Simulation summary

rMS-RPBEl predicts that a neutral Ta-on-Nb antisite defect (site 1 of 2) in C<sub>3</sub>Nb<sub>2</sub>Ta<sub>3</sub>Ti (P3m1) (36-atom simulation cell, with respect to the elemental phases) (remark: doubtful: it includes the strain energy of another functional's geometry) has an E<sub>f</sub> of -0.11 eV.
TPSS gives Ca on a lattice site (12-fold site) in A15 wolfram (on 1 of 32 sublattice sites) (remark: doubtful: it includes the strain energy of another functional's geometry) a ΔE<sub>sub</sub> of 4.94 eV.
SevenNet-0 (machine-learned potential) gives HfMgSc<sub>2</sub> (P4/mmm) (remark: without LO-TO splitting) an ω<sub>max</sub>(Γ) of 164 cm^-1.
r²SCAN+rVV10 gives substitutional Cu on the Co site in Co<sub>2</sub>H<sub>3</sub>Mo<sub>2</sub>NaO<sub>10</sub> (C2/m) (on 1 of 4 sublattice sites) a total magnetization of the cell of 10 μ_B and a largest on-site spin moment of 2.633 μ_B.
r²SCAN gives ordered BeZn<sub>0.5</sub>Cd<sub>0.5</sub>Si<sub>2</sub>P<sub>4</sub> (C2) an electronic density of states near the Fermi level (within about 0.4 eV) of 0.077 states/eV per atom and a BeZnSi<sub>2</sub>P<sub>4</sub>–BeCdSi<sub>2</sub>P<sub>4</sub> mixing energy (Ama2 endmembers as reference) of -0.144 meV per atom.
BEEF-vdW gives the Cu<sub>2</sub>Ir<sub>3</sub>(10-11) surface (R-3m) (4.6 Å thick film) (remark: doubtful: the cells may differ in a second way, such as a distortion that only some of them made, so their differences needn't come from the stated change) an electronic density of states near the Fermi level (within about 0.2 eV) of 1.411 states/eV per atom.
r²SCAN+rVV10 predicts that a neutral Mn-on-Si antisite defect (5-fold site) in LaMn<sub>4</sub>Si<sub>4</sub>Y (P4/mmm) (30-atom simulation cell, with respect to the elemental phases) (remark: doubtful: it includes the strain energy of another functional's geometry) has an E<sub>f</sub> of 3.11 eV.
MACE-MPA-0 (machine-learned potential) gives substitutional Cd on the Ga site in AuCu<sub>2</sub>GaTe<sub>4</sub> (I-42m) (on 1 of 4 sublattice sites) a ΔE<sub>sub</sub> of 0.56 eV.
r²SCAN predicts that the Mo<sub>3</sub>Ta<sub>3</sub>W<sub>2</sub>(010) surface (Immm) (9.0 Å thick film) has a mean nearest-neighbour distance of 2.705 angstrom, a slab thickness between the outermost nuclei of 6.713 angstrom and a closest atom–atom distance of 2.673 angstrom.
TASK gives AlCu<sub>3</sub>In<sub>2</sub>Se<sub>6</sub> (C2) a direction-averaged hole mass m<sub>h</sub> (harmonic mean) of 0.588 mₑ.
optB88-vdW gives a neutral He interstitial defect in Ba<sub>2</sub>O<sub>5</sub>Ti<sub>2</sub> (P4/mmm) (36 atoms/cell) an electronic density of states near the Fermi level (within about 0.4 eV) of 0.386 states/eV per atom.
r²SCAN predicts that substitutional O on the B site in BFe<sub>4</sub>Lu (P6/mmm) (on 1 of 6 sublattice sites) has an electronic density of states near the Fermi level (within about 0.4 eV) of 0.477 states/eV per atom, a spin polarisation of the electronic states near the Fermi level of -27.54 %, a total magnetization of the cell of 52.73 μ_B and a largest on-site spin moment of 2.775 μ_B.
PET-OMat-S (machine-learned potential) gives substitutional Cr on the Al site in β1-AlCu<sub>3</sub> (on 1 of 8 sublattice sites) a ΔE<sub>sub</sub> of 1.77 eV.
GGA-PBEsol gives UWB4 (Cmmm) an atomic volume of 10.2 Å³/atom.
r²SCAN+rVV10 predicts that a neutral N interstitial defect in Ir<sub>3</sub>Mn (I4/mmm) (32 atoms/cell) has an electronic density of states near the Fermi level (within about 0.4 eV) of 0.821 states/eV per atom, a spin polarisation of the electronic states near the Fermi level of -1.42 %, a total magnetization of the cell of 0.904 μ_B and a largest on-site spin moment of 3.479 μ_B.
r²SCAN+SOC gives the AgPt<sub>4</sub>(10-11) surface (R-3m) (9.5 Å thick film) a work function Φ of 5.31 eV.
GGA-PBEsol gives the (110) surface of Y4RuCu3 (P4/mmm) (7.2 Å film) a specific surface energy of 1.31 J m⁻².
HSE06 gives a (11-20)-oriented film of ordered YAs<sub>0.5</sub>Sb<sub>0.5</sub> (thickness ≈ 8 Å, indices referred to the ordered cell, La substituted for the outermost Y) a calculated VBM–CBM gap of 0.00 eV.
GGA-PBEsol gives a neutral Pb-on-K antisite defect in CuK<sub>2</sub>N<sub>6</sub>O<sub>12</sub>Pb (Fmmm) (44-atom simulation cell, with respect to the elemental phases) an E<sub>f</sub> of 2.52 eV.
r²SCAN predicts that substitutional Ti on the Sc site (11-fold site) in Pt<sub>2</sub>Sc<sub>4</sub>Zn (R-3m) (on 1 of 16 sublattice sites) has a unit cell dimension a of 4.610 angstrom, a length of lattice vector c of 22.26 angstrom, an avg. dopant–NN distance (11 neighbors) of 2.977 angstrom and a relative variation of the volume per atom of -0.774 %.
HSE12 predicts that a two-dimensional (2D) nanosheet of ordered Sn<sub>0.6</sub>Ge<sub>0.4</sub>Se<sub>2</sub> (C2/m) (2L) has a conduction band minimum below the vacuum level of 5.39 eV.
r²SCAN gives Mg<sub>5</sub>Pd<sub>6</sub>Sn (P2/m) a closest atom–atom distance of 2.734 angstrom.
LDA predicts that a two-dimensional (2D) nanosheet of PbCN<sub>2</sub> (lead carbodiimide) (Pnma) (2L) has a calculated VBM–CBM gap of 1.76 eV.
r²SCAN gives the AgRuTi<sub>4</sub>(110) surface (P4/mmm) (6.4 Å thick film) a specific surface energy of 2.17 J m⁻².
GGA-PBEsol gives substitutional B on the N site (next to 2 Ti and 4 Zr) in HfN<sub>6</sub>TiZr<sub>4</sub> (Pm) (on 1 of 12 sublattice sites) a ΔE<sub>sub</sub> of 2.45 eV.
MACE-MPA-0 (machine-learned potential) predicts that substitutional Pd on the Cu site (next to 5 Al, 2 Cu and 3 Pt) in Al<sub>4</sub>Cu<sub>3</sub>Pt<sub>2</sub> (P2/m) (on 1 of 12 sublattice sites) has a ΔE<sub>sub</sub> of -0.99 eV.
GGA-PBEsol predicts that a neutral In-on-Al antisite defect in AlAsIn<sub>3</sub>N<sub>3</sub> (Pm) (32 atoms/cell) has an electronic density of states near the Fermi level (within about 0.4 eV) of 0.153 states/eV per atom.
LDA predicts that Te substituting for S in Mg4SSe3 (Pmn21) (1 in 8) has a calculated largest gap near E<sub>F</sub> of 2.404 eV and a calculated energy gap between occupied and unoccupied states of 2.404 eV.
HSE06 gives the (100) surface of TaPt2Ni (Pmmn) (8.8 Å film) an electronic density of states near the Fermi level (within about 0.2 eV) of 0.447 states/eV per atom.
r²SCAN predicts that Ni substituting for Ti in Ba3HfTi2O9 (P-3m1) (1 in 4) has a unit cell dimension a of 5.696 angstrom, a length of lattice vector c of 6.983 angstrom, an avg. dopant–NN distance (6 neighbors) of 1.942 angstrom and a relative variation of the volume per atom of -1.774 %.
PET-MAD-S 1.6 (machine-learned potential) gives Ti4N (Pm-3m) a formation energy per atom of -0.85 eV atom⁻¹.
HSE06 gives a (101) slab of Li<sub>2</sub>O (dilithium oxide) (P4<sub>2</sub>/mnm) (10.0 Å thick film) a specific surface energy of 0.86 J m⁻².